Calculated properties

[r2SCAN] Pt2RhAl intermetallic (P4/mmm, tetragonal): density ρ = 15.05 g/cc, average nearest-neighbor distance = 2.710 Å, length of lattice vector a = 3.832 Å, cell length c = 3.909 Å, average distance from the Rh site to its 12 nearest neighbors = 2.728 Å
[EAM (force field)] TaW2Mo intermetallic (Immm, orthorhombic): Hill-averaged shear modulus GH = 121.3 GPa, E_Hill = 314.7 GPa, Poisson's ratio from the Hill-averaged bulk and shear moduli = 0.297, polycrystalline P-wave velocity = 5.062 km/s, shear sound speed (polycrystalline) = 2.718 km/s, Debye characteristic temperature from elastic data = 356.4 K
[r2SCAN] HgZnCdSe3 (Cc), -2% uniaxial strain along [010]: lowest zone-center optical phonon frequency (negative if imaginary) = 25.89 1/cm
[r2SCAN] NaLi3O2 (sodium lithium oxide) (P-4m2, tetragonal): formation energy from the elements = -1.78 eV atom⁻¹
[PET-OMAD-S (machine-learned potential)] WNb2Mo3 intermetallic (P4/mmm, tetragonal): formation energy from the elements = -0.09 eV atom⁻¹
[HISS] Mo4V2C3 (molybdenum vanadium carbide) (P31m, trigonal): volume per atom = 11.5 A^3/atom
[r2SCAN] LuMoO4F (P-1, triclinic) (remark: without LO-TO splitting): highest optical phonon frequency at Γ = 979 1/cm
[r2SCAN] MgCd2HgS2Se2 (Pm, monoclinic): formation energy from the elements = -0.84 eV atom⁻¹
[PBEsol] Hf3GeSn2 (P3m1): lowest zone-center optical phonon frequency (negative if imaginary) = 18.51 1/cm
[PBEsol] HfZr3C2As2 (P3m1, trigonal): formation energy from the elements = -1.06 eV atom⁻¹
[DD-r²SCANH] rhombohedral KNbO3 (R3m), +4.5% uniaxial strain along [11-20], other dimensions held: theoretical Eg = 4.42 eV
[PET-OMat-S (machine-learned potential)] Ti3ZnCo2 intermetallic (P4/mmm, tetragonal): K0 = 138 GPa
[PET-OMAD-S (machine-learned potential)] VAl (Cmmm) (remark: doubtful: it relaxed to a cell whose proportions differ from the given one's by over 8%): Hill-averaged shear modulus GH = 53.52 GPa, E_Hill = 143.0 GPa, Poisson's ratio from the Hill-averaged bulk and shear moduli = 0.336, polycrystalline P-wave velocity = 6.805 km/s, shear sound speed (polycrystalline) = 3.383 km/s, Debye characteristic temperature from elastic data = 470.8 K
[r²SCAN+D3(BJ)] KH2I (Pmmn, orthorhombic): direction-averaged hole mass mh (harmonic mean) = 1.481 m_0
[mBJ] Al2Se2Te (I41md, tetragonal): direction-averaged hole mass mh (harmonic mean) = 1.862 m_0
[AM05] La2PdCu intermetallic (P4/mmm, tetragonal): volume per atom = 23.4 A^3/atom
[SevenNet-l3i5 (machine-learned potential)] MgCd4O5 (magnesium cadmium oxide) (I4/m, tetragonal): lowest zone-center optical phonon frequency (negative if imaginary) = 95.24 1/cm
[HSE06] In4GeSb2Te (I-42m, tetragonal): volume per atom = 34.0 A^3/atom
[MS-B86bl] Ga5As4P (Imm2): CBM effective mass = 0.05 m_0
[HSE06] MoTlOCl4 (C2, monoclinic): highest spin moment of any atom = 0.486 μB
[HSE06] AlB2-type zirconium diboride, (10-10) biaxial strain, ε = +0.5%: density of states within about 0.2 eV of the Fermi energy = 0.082 states/eV per atom, energy relative to the unstrained structure = 1.004 meV/atom, average in-plane stress (σxx + σyy)/2 (tensile > 0) = 3.123 GPa
[PBEsol] Ga2Al2N3As (P3m1), at 5 GPa: lowest zone-center optical phonon frequency (negative if imaginary) = 35.06 1/cm
[r2SCAN] yttrium diselenide (C2/m, monoclinic): frequency of the highest optical mode at Γ in the computed cell = 287.5 1/cm
[PBEsol] AgInTe2O8 (C2/m, monoclinic), ε_biax = +3% in the (001) plane, all other strains zero: lowest zone-center optical phonon frequency (negative if imaginary) = 45.58 1/cm
[LDA] Ba2SrCd2 intermetallic (P-3m1, trigonal), lattice parameters set to Ba2SrIn2 values: density of states within about 0.2 eV of the Fermi energy = 0.947 states/eV per atom
[PBEsol+SOC] Ta2WB2 (tantalum tungsten boride) (P4/mbm, tetragonal): theoretical Eg = 0.00 eV
[PET-OMat-S (machine-learned potential)] Na2GeBr2Cl2 (Cmmm, orthorhombic): volume per atom = 28.1 A^3/atom
[PET-OMAD-S (machine-learned potential)] InGa4N4Sb (R3m, rhombohedral): formation energy from the elements = -0.39 eV atom⁻¹
[PBEsol] K2TlAsI6 (R3, rhombohedral) (remark: doubtful): direction-averaged optical dielectric constant = 6.583, n_avg (long-wavelength limit, mean over directions) = 2.566
[PBEsol] YSc2In3Te6 (yttrium scandium indium telluride) (C2/m, monoclinic): volume per atom = 30.0 A^3/atom
[HISS] TaPd intermetallic (P4/nmm, tetragonal), ε_biax = +3% in the (001) plane, all other strains zero: lowest zone-center optical phonon frequency (negative if imaginary) = 129.4 1/cm
[PBEsol] Ta2TiW3 intermetallic (Cmmm, orthorhombic): formation energy from the elements = -0.04 eV atom⁻¹